DFT results

r2SCAN meta-GGA run on monoclinic LuTe2 [#12] finished: net spin moment = 0.00 μB/atom
r2SCAN+rVV10 run on cubic Ca6BiSbN2 [#225] finished: net spin moment = 0.00 μB/atom
HSE06 hybrid DFT run on tetragonal zinc germanium diarsenide [#115] finished: net spin moment = 0.00 μB/atom
r2SCAN+D4 run on tetragonal HfNbBi2 [#129] finished: net spin moment = 0.00 μB/atom
r2SCAN+rVV10 run on W4SiTe8 [F-43m] finished: net spin moment = 0.00 μB/atom
r2SCAN meta-GGA run on tetragonal In4Sn2Bi [#139] finished: net spin moment = 0.00 μB/atom
HSE06 hybrid DFT run on hexagonal ordered Sn0.5Ge0.5 [#186] finished: net spin moment = 0.00 μB/atom
r2SCAN meta-GGA run on cubic Ca4InPb3 [#229] finished: net spin moment = 0.00 μB/atom